Formula; Symmetry; System; Method; Cell volume per atom [Å³ per atom]
Al5Ga2P6As; R3m, rhombohedral; under 3 GPa pressure; PBEsol; 20.0
ordered In0.75Ga0.25Sb; I-42m, tetragonal; -; PET-MAD-S 1.6 (machine-learned potential); 33.4
TlRuCrO6; P312, trigonal; -; SevenNet-0 (machine-learned potential); 12.3
Na3LiAl4C4; P-6m2; -; HSE06; 14.8